{"formula": "a-HfO2 with an OH site density of 6.7 sites/nm²", "case": "(cyclopentadienyl)tris(dimethylamido)hafnium adsorbed on a full inhibitor layer of pyrrole (bound by pyrrole + OH* → C4H4N* + H2O; 3.3 per nm²), less one molecule per cell,, 1.19 nm² supercell, gas pressure 10 Pa", "xc": "transition-state theory on r2SCAN+rVV10", "remark": "not checked against measurements; one patch of a glass that a learned potential made; with estimated vibrations", "lg θ_eq for molecular adsorption at 250 °C, with no reactions considered": -2.8}
{"formula": "Ru", "sg": "P6_3/mmc", "case": "(40-43) surface, vicinal, unreconstructed, terrace plane: (10-11), terrace termination: short d_12, edge termination: lowest PBEsol energy, min. CN: 8 (Ru)", "xc": "LDA on rescaled PBEsol geometries", "remark": "not checked against measurements", "E_surf [J m⁻²]": 3.60}
{"formula": "amorphous In-Ga-Zn-O (In:Ga:Zn = 1:1:2)", "case": "O vacancy (charge +1; the missing O was bonded to 2 Ga and 1 Zn; nearest metals Ga at 1.6 Å, Ga at 2.0 Å, Zn at 2.3 Å, Zn at 3.5 Å and Ga at 3.6 Å)", "xc": "r²SCAN", "remark": "not checked against measurements; a learned potential made the glass; this form is never the stable one in HSE06", "root-mean-square width of the entire electron spin resonance spectrum arising from indium, gallium and hydrogen hyperfine interactions [mT]": 71.1, "standard deviation of the full EPR spectrum due to In, Ga and H hyperfine splittings excluding the largest-contributing nucleus [mT]": 9.0, "participation ratio P of the spin distribution (~160-atom cell, whole cell = 1)": 0.048}
{"formula": "HfSiO4", "sg": "I4_1/amd", "case": "oxygen divacancy, charge +1, spin 1/2, about C2v symmetry, nucleus: Hf with 6 O at 2.09 to 2.21 Å, 2.93 Å from the atom with the most spin", "xc": "HSE06", "remark": "hardly checked against measurements for such a metal; the orbital term is left out, and may be large; the isotropic part lacks core polarization", "¹⁷⁷Hf principal hyperfine coupling constant (smallest in magnitude) [MHz]": -25.3, "¹⁷⁷Hf principal hyperfine coupling constant (middle by magnitude) [MHz]": -34.0, "¹⁷⁷Hf principal hyperfine coupling constant (largest in magnitude) [MHz]": -35.2}
{"formula": "in-layer S interstitial in free-standing TiS3 monolayer", "xc": "dielectric-dependent range-separated hybrid r2SCAN", "thermodynamically stable charge state with the Fermi level at mid-gap [e]": 0.00, "maximum stable charge state [e]": 1, "stable charge state, min. [e]": 0.00}
{"formula": "third intermediate in the aqueous cleavage of the Si-C bond of Si(OH)F2-CH2SiH3 (a cluster model of SiC or SiCO) by HF2⁻", "case": "3 further explicit waters, etchant at 1 mol/L, associative path; at this point: adduct", "xc": "ωB97M-V/SMD//B3LYP-D4", "Wiberg bond index of the Si–C bond to the leaving group": 0.70, "intrinsic atomic orbital (IAO) charge on the Si center [e]": 1.89, "IAO-derived partial atomic charge on the C being displaced [e]": -1.11}
{"formula": "two-atom system of uncharged B and Lu in free space", "case": "for the lowest-energy unrestricted determinant found", "xc": "scalar-relativistic r2SCAN", "number of unpaired electrons (n_α − n_β) at r = 0.45 Å": 0.00, "number of unpaired electrons (n_α − n_β) at r = 0.5 Å": 0.00, "number of unpaired electrons (n_α − n_β) at r = 0.6 Å": 0.00, "number of unpaired electrons (n_α − n_β) at r = 0.7 Å": 0.00, "number of unpaired electrons (n_α − n_β) at r = 0.8 Å": 0.00, "number of unpaired electrons (n_α − n_β) at r = 0.9 Å": 0.00}
{"formula": "a bilayer of GaSe-type In2SSe (Se-In-In-S from the bottom) on InSe in AbbA BaaB stacking", "case": "sites lettered from the bottom, anions in capitals, strained to a common lattice", "xc": "r2SCAN+rVV10", "remark": "not checked against measurements", "d_int (distance between the layers' facing atomic planes) [angstrom]": 3.177, "Δφ (electrostatic potential in vacuum, above minus below) [mV]": -174.4, "interlayer shear phonon frequency with the layers treated as rigid [cm⁻¹]": 12.3, "interlayer breathing mode of rigid layers [cm⁻¹]": 24.1, "areal density of electrons transferred from the bottom to the top layer [×10¹² cm⁻²]": 0.12}